{"compound": "Al7Sc2NaC7", "space_group": "#187", "method": "DFT-r2SCAN", "bulk modulus B0 [GPa]": 137}
{"compound": "GeSi7", "space_group": "#215", "method": "DFT-r2SCAN", "ΔHf [eV/atom]": 0.00}
{"compound": "Cr3MoGe4", "space_group": "#146", "method": "DFT-PBEsol", "average volume per atom [Å³ per atom]": 13.7}
{"compound": "KAs", "space_group": "Cmcm", "method": "HSE06+D3", "ΔHf [eV/atom]": -0.50, "experiment": "KAs (P212121): formation enthalpy = -0.5332 eV/atom (298 K)"}
{"compound": "Ge7SiO16", "space_group": "#47", "method": "DFT-r2SCAN", "ΔHf [eV/atom]": -1.94}
{"compound": "CuV(PO4)2", "space_group": "P21/m", "method": "DFT-HSE06", "calculated direct band gap [eV]": 2.74}
{"compound": "Mg3Y6O2N2Se6F2(1-22) surface", "space_group": "#2", "method": "DFT-r2SCAN", "remark": "on (1−22), O next to Y, H to N and Y", "r2SCAN E_act for H2O_ads dissociation [eV]": 0.04, "TS energy for H2O bond scission calculated with the r2SCAN meta-GGA [eV]": -0.91}
{"compound": "Mg15OsBr6Cl26", "space_group": "C2/m", "method": "r2SCAN+rVV10", "density ρ [g/cc]": 2.99, "energy above the lowest-energy combination of other phases [meV/atom]": 32, "cohesive energy (E_coh) [eV/atom]": 3.63}
{"compound": "MgCs2SiS4", "space_group": "#70", "method": "DFT-HSE06", "calculated direct band gap [eV]": 4.37, "density ρ [g/cc]": 2.83}
{"compound": "NbTaCd2O7", "space_group": "#74", "method": "DFT-r2SCAN", "bulk modulus B0 [GPa]": 170}
{"compound": "RbSbTeO6", "space_group": "P-31c", "method": "DFT-r2SCAN", "density ρ [g/cc]": 4.69, "energy above the lowest-energy combination of other phases [meV/atom]": 24, "cohesive energy (E_coh) [eV/atom]": 4.00}
{"compound": "Al4InP5(510) surface", "space_group": "#36", "method": "DFT-r2SCAN", "VBM depth below vacuum [eV]": 5.80}